Calculated properties

When substitutional sodium on the silicon site in A15 Cr₃Si (1 in 8) is calculated with DFT-LDA (remark: doubtful: it includes the strain energy of another functional's geometry), the substitution energy E_sub is 6.5 eV.

We ran DFT (PBEsol) on substitutional palladium on the cobalt site (8-fold site) in MnCo₃Ga₄ (space group No. 123) (1 in 12) and found that its substitution energy E_sub is -0.2 eV.

We ran PET-OMat-S (machine-learned potential) on substitutional phosphorus on the tellurium site in CuInSTe (space group No. 9) (1 in 8) and found that its substitution energy E_sub is 0.5 eV.

When substitutional barium on the lanthanum site in Rb₃LaCl₆ (space group No. 148) (1 in 4) is calculated with SOGGA (remark: doubtful: it includes the strain energy of another functional's geometry), the substitution energy E_sub is 3.6 eV.

When Cr substituting for Li in Li2O (space group Fm-3m) (1 in 32) is calculated with HSE06 hybrid DFT (remark: doubtful: it includes the strain energy of another functional's geometry), the substitution energy E_sub is 3.4 eV.

We ran PET-OMat-S (machine-learned potential) on substitutional bismuth on the tellurium site (next to 2 V and 1 Zr) in a sheet of Zr₂VS₄Te₂ (1 in 6) and found that its substitution energy E_sub is 1.1 eV.

We ran DFT-LDA on substitutional aluminum on the silicon site (site 1 of 10) in SnSi₅ (space group No. 156) (1 in 30) (remark: doubtful: it includes the strain energy of another functional's geometry) and found that its substitution energy E_sub is 0.2 eV.

When substitutional phosphorus on the tellurium site (site 1 of 2) in ordered CdSe₀.₆Te₀.₄ (space group No. 8) (1 in 6) is calculated with HSE06 hybrid DFT (remark: doubtful: it includes the strain energy of another functional's geometry), the substitution energy E_sub is 1.9 eV.

We ran DFT (PBEsol) on O substituting for B (6-fold site) in Ru2B3 (space group P63/mmc) (1 in 24) and found that its substitution energy E_sub is 2.2 eV.

When Na substituting for Ca (next to 4 Ca and 12 Pt) in Ca3Pt8In (space group Cm) (1 in 9) is calculated with vdW-DF3-opt2 (remark: doubtful: it includes the strain energy of another functional's geometry), the substitution energy E_sub is 1.6 eV.

We ran SevenNet-0 (machine-learned potential) on substitutional lead on the germanium site in CoAlGe (space group No. 129) (1 in 8) and found that its substitution energy E_sub is 1.2 eV.

When substitutional ruthenium on the iridium site in V₆IrNi (space group No. 200) (1 in 4) is calculated with HSE06 hybrid DFT, the substitution energy E_sub is 0.9 eV.